We ran r²SCAN on the (010) surface of Y2PtSi [Amm2] (7.9 Å film) and found that its work function is 3.34 eV.

We ran HSEsol on a (100)-oriented Ti2Nb3Ru5 surface [C2/m] (12.9 Å film) (remark: doubtful: it includes the strain energy of another functional's geometry) and found that its surface energy is 2.75 J/m2.

When W substituting for Sb in Sb2Se2Te [R-3m] (1 in 14) is calculated with LDA, the net spin moment of the cell is 2.937 μB and the largest spin moment on one atom is 1.414 μB.

When B substituting for Pt (site 1 of 3) in PtS [P42/m] (1 in 16) is calculated with GGA-PBEsol, the substitution energy is 2.65 eV.

We ran GGA-PBEsol on SiO2 [Ibam] and found that its median energy of the optical transitions is 12.74 eV.

When a (100) slab of NbNiAs (about 9 Å thick) is calculated with LDA, the density of states within about 0.2 eV of the Fermi level is 0.718 states/eV per atom.

When V2ReMoS8 [Pmm2] is calculated with TM, the density of states within about 0.4 eV of the Fermi level is 0.300 states/eV per atom.

We ran r²SCAN on a neutral Cs-site vacancy in CsRbCa2Bi2 [P4mm] (24-atom cell) (remark: doubtful: a label or description may not fit the structure that was computed) and found that its mean outward shift of the defect site's first shell of neighbours is -0.064 Å.

When ZrTi3Ge2 [I4mm] is calculated with GGA-PBEsol, the lowest optical phonon at the zone centre (negative if imaginary) is 115.2 cm⁻¹.

When a Mg dopant on a Pt site in Pt2B [P6_3/mmc] (1 in 16) is calculated with AM05 (remark: doubtful: it includes the strain energy of another functional's geometry), the substitution energy is -1.05 eV.

When ZnTe (F-43m) is measured, the ionisation energy is 5.79 eV. We ran mTASK on a sheet of ZnTe [R-3m] (3 layers) and found that its ionization energy is 5.25 eV.

We ran HSE on PbAl2TiO6 [C2/c] and found that its lattice constant a is 8.715 Å, its lattice constant b is 11.09 Å, its lattice constant c is 6.132 Å, its density is 5.012 g/cm³, its mean distance to the nearest neighbour is 1.879 Å and its β of the conventional cell is 115.1 °.

When Tl8Ga [C2/m] is calculated with PET-MAD-S 1.6 (machine-learned potential), the volume is 29.4 Å³/atom.

We ran GGA-PBEsol on a neutral H interstitial in CaIrSn3 [I4mm] (25-atom cell, from the pure elements) and found that its formation energy is -0.17 eV.

When a neutral Mo-site vacancy (next to 1 Mo and 7 Nb) in Nb4Mo5 [P-3m1] (36-atom cell) is calculated with AM05, the density of states within about 0.4 eV of the Fermi level is 0.654 states/eV per atom.

We ran GGA-PBEsol on Hf2Ti2VN5 [R-3m] and found that its bulk modulus is 293 GPa.